Simulation summary

When an O atom (bonded to 2 Ga and 1 Zn at 1.85 to 2.00 Å) in a-Ga-Zn-O (cation ratio Ga:Zn = 1:2) (defect-free, quenched sample 1) is calculated with r2SCAN with semicore states (remark: such values missed their lab check; a learned potential made the glass; the sign means little, as η is near 1), the quadrupole coupling C_Q of ¹⁷O is -5.52 MHz.

We ran ωB97M-V//ωB97X-D3(BJ) on the gas-phase dissociative electron attachment e⁻ + hmds → (CH3)3SiN + SiMe3⁻ (parent molecule: bis(trimethylsilyl)aminyl radical) (remark: not checked against measurements) and found that its thermochemical threshold energy at 0 K is 3.53 eV.

We ran transition-state theory on r2SCAN+rVV10 on the reaction ZnEt2 → ZnEt* + Et* (ZnEt2 = diethylzinc) at a full inhibitor layer of (dimethylamino)trimethylsilane (bound by SiMe3(NMe2) → SiC5H14N* + ½ H2; 2.0 per nm²) on clean Mo(110) (1.54 nm² cell, gas at 10 Pa) (remark: not checked against measurements; a lower path may exist; from a constrained structure, not a true saddle; the inhibitors move aside, over an unknown barrier; the top may be a constrained point on the way into the layer; with estimated vibrations) and found that its log10 of the net rate per site in s⁻¹, ignoring competing reactions (150 °C) is -0.1, its log10 of the net rate per site in s⁻¹, ignoring competing reactions (250 °C) is 1.0 and its log10 of the net rate per site in s⁻¹, ignoring competing reactions (350 °C) is 0.7.

We ran PW6B95-D3(BJ)//ωB97X-D3(BJ) on the gas-phase reaction Si(CH3)3(N(CH3)2) + Si(OH)(OSiH3)3 → Si(OH)(CH3)3 + Si(OSiH3)3(N(CH3)2) (second reactant: a molecular model of a lone silanol; surface modeled: silica) (remark: not checked against measurements) and found that its reaction enthalpy at 298 K is -8.4 kJ/mol.

When an H atom (neighbours Ga at 1.62 Å (which has 3 O), In at 1.92 Å (4 O); nearest O at 2.53 and 2.53 Å) at an O vacancy holding one H (charge -1; as H on metal; the missing O was bonded to 1 In, 1 Ga and 2 Zn; nearest metals Zn at 1.7 Å, Zn at 1.8 Å, Ga at 1.8 Å, In at 2.6 Å and Zn at 3.3 Å) in amorphous InGaZnO4 (cooled at 270 K/ps) is calculated with LAK on r2SCAN geometries (remark: such values missed their lab check, which had only other elements; a learned potential made the glass; it may ionize in a larger cell; metals trap two of the electrons, and in HSE06 such forms are almost never as stable as charge +1), the quadrupole coupling C_Q of ²H is 0.095 MHz and the field-gradient asymmetry η is 0.10.

When interstitial H in a non-crystalline In-Ga-Zn mixed oxide (In:Ga:Zn = 3:1:1 by moles of metal) (168-atom sample no. 4) is calculated with DFT-r2SCAN (remark: a learned potential made the glass; not checked against measurements), the mean energy over all O sites, relative to the most stable form found (charge +1) is 0.80 eV and the standard deviation of the energy over all O sites (charge +1) is 0.39 eV.

When tungsten substituting for silicon in Si2ON2 (disilicon dinitride oxide) [Cmc21, No. 36] is calculated with DD-RSH-CAM, the emission width at 300 K (electron capture at charge +1) is 0.80 eV.

When a Cl atom (bonded to Si, and to Hf of the surface) of intact adsorbed SiMe3Cl on fluorinated monoclinic HfO2(-111), with 18.3 F per nm² (coverage 0.76 per nm²) is calculated with PBEsol ΔSCF on r2SCAN+rVV10 geometries (remark: its lab check passed, but had no case like this; the surface is metastable, as it has a lower form; a bond of the surface opens), the core-level Cl 2p3/2 binding energy (from the vacuum level of the adsorbate-free surface, calibrated to one measured line) is 206.66 eV.

We ran RPBE//r2SCAN+rVV10 on the etch step (*Ge)(*Si)(*SiF)SiF + HF(g) → (*Ge)(*Si)SiF2 + *SiHF (HF breaking the Si-Si dimer bond; Ge in place of one of the site's Si neighbours) on Si(100)-(2×1), with one F on each dimer atom (1.18 nm² cell) (remark: r2SCAN+rVV10 missed its lab check on barriers) and found that its activation barrier (from the adsorbed state) is 1.50 eV, its transition-state energy (relative to the separated reactants) is 1.50 eV and its reverse barrier is 2.41 eV.

When near-interface oxygen vacancy in a-Al2O3/a-InGa3Zn2O8 (6.7 Å into the amorphous InGa3Zn2O8 from interface 2, total charge +1, reaction: H in the O vacancy → the vacancy + H on a nearby anion) is calculated with HISS (remark: one path at one site in one model; the products have a lower arrangement; not checked against measurements), the reaction energy (final less initial state) is -0.19 eV.

When electron-impact dissociative attachment of HfI2 gas forming HfI and I⁻ is calculated with CCSD(T)//ωB97X-D3(BJ) (remark: not checked against measurements), the thermochemical threshold energy at 0 K is 0.75 eV.

We ran scalar-relativistic MP2 on an isolated pair of neutral Ge and W atoms (lowest electronic state found, spin-unrestricted) (remark: unlike r2SCAN's) and found that its net number of unpaired spins (1.1 Å apart) is 0.00, its net number of unpaired spins (1.8 Å apart) is 2, its net number of unpaired spins (2 Å apart) is 0.00 and its net number of unpaired spins (2.2 Å apart) is 2.

We ran DFT-HSE06 on an O vacancy holding one H (charge 0; as H on metal; the missing O was bonded to 2 Ga and 1 Zn; nearest metals Ga at 1.6 Å, Ga at 1.8 Å, Zn at 2.2 Å, Ga at 2.9 Å and Ga at 3.1 Å) in a-Ga-Zn-O (cation ratio Ga:Zn = 5:1) (remark: not checked against measurements; a learned potential made the glass; it may ionize in a larger cell) and found that its energy relative to the mean of the two neighbouring charge states (positive if this form is never stable) is 0.70 eV.

We ran rev-vdW-DF2 on CH3NH* decomposition to CH3* + NH* on an Al-terminated γ-TiAl(110) slab and found that its C-N distance in the transition state (breaking bond) is 2.05 Å, its magnitude of the transition state's imaginary frequency (rigid slab) is 565 cm-1, its net Bader charge on the adsorbate in the transition state is -1.33 e and its zero-point correction to the forward barrier is -0.14 eV.

We ran DFT-HSE06 on nitrogen vacancy near the Si2N2O/Si(001) interface (0.4 Å into the Si from interface 2, at a site bonded to 3 Si) (remark: one site in one model; the carrier is trapped on other atoms nearby) and found that its net spin moment (charge state +2) is 1 μB, its shortest distance across the vacancy, Si-Si (charge state +2) is 2.42 Å and its largest Hirshfeld spin of one atom, on Si (charge state +2) is 0.47 μB.

When SiMe3(NEt2) adsorbed on diamond(100)-(2×1), with one H on each dimer atom (coverage 0.99 per nm², intact) is calculated with RPBE-D3//r2SCAN+rVV10 (remark: not checked against measurements), the adsorption energy (negative if bound) is -0.57 eV.

When the removal of one surface atom as Ru(g) on RuAl(110) slab, initially bare, with Cl surface coverage of 12.0 atoms per square nanometre (1.00 nm² cell) is calculated with RPBE//r2SCAN+rVV10 (remark: not checked against measurements; a rebuilt layer, which a real surface needn't reach; an upper bound; r2SCAN+rVV10's magnetism here may be an artefact), the removal energy (at the easiest site found, with any ligands taken from the surface) is 5.46 eV.

When the reaction CHCH(O)CHC* → CCHCH(C)O* + H* on Ru(0001) is calculated with harmonic transition-state theory on rev-vdW-DF2 (remark: this method missed its lab check on barriers), the log10 of the forward rate constant in s⁻¹ (200 °C) is 10.5, the log10 of the forward rate constant in s⁻¹ (300 °C) is 11.0, the log10 of the forward rate constant in s⁻¹ (400 °C) is 11.4 and the log10 of the backward rate constant in s⁻¹ (300 °C, per site at unit coverages) is 7.9.

When an O vacancy near the interface of amorphous HfO2 on amorphous InGaZnO4 (2.6 Å into the amorphous InGaZnO4 from interface 2, total charge 0, reaction: the O vacancy + H2 → 2 H on its cations) is calculated with r2SCAN+rVV10 (remark: one path at one site in one model; not checked against measurements), the energy of the initial state relative to the neutral site alone and H2 in the gas is 0.55 eV, the energy of the transition state relative to the neutral site alone and H2 in the gas is 1.07 eV and the energy of the final state relative to the neutral site alone and H2 in the gas is 0.00 eV.

When the 6-cation-layer CeO2(100) slab (fluorite, Fm-3m) in vacuum (with 3 H2O taken up on each face per 29 Å² cell) is calculated with PBEsol on r2SCAN+rVV10 geometries (remark: the same calculation in r2SCAN+rVV10 missed its lab check), the surface energy (mean of both faces, relative to the crystal and free H2O at 0 K) is -0.33 J/m² and the energy change from the bare film (per H2O taken up, negative if favorable) is -1.204 eV.

We ran DFT-HSE06 on interstitial C inside the layer in free-standing monolayer 2H-WS2 (remark: the same atoms are lower as another defect; not checked against measurements) and found that its binding energy of the free neutral atom to the sheet (positive if bound) is 2.50 eV.

When a substrate-free ZrO2 film 6 cation layers thick, cut parallel to the (-111) plane of the monoclinic P21/c crystal (with 2 H2O taken up on each face per 44 Å² cell) is calculated with r2SCAN+rVV10 (remark: this method missed its lab check), the surface energy (mean of both faces, relative to the crystal and free H2O at 0 K) is 0.32 J/m² and the energy change from the bare film (per H2O taken up, negative if favorable) is -1.440 eV.

When the FeBr2(CO)⁻ + CO channel of dissociative attachment to FeBr2(CO)2 in the gas phase is calculated with B2GP-PLYP-D3(BJ)//ωB97X-D3(BJ) (remark: not checked against measurements; spin-contaminated), the thermochemical threshold energy at 0 K is -2.17 eV.

We ran optB88-vdW//rev-vdW-DF2 on the (111) surface of TiSi [Pnma] (outer planes as cut: Ti/Si/Si/Ti at depths of 0.0/0.6/1.0/1.6 Å, axes: 6.5 × 3.6 × 5.0 Å) (remark: not checked against measurements) and found that its work function is 3.73 eV.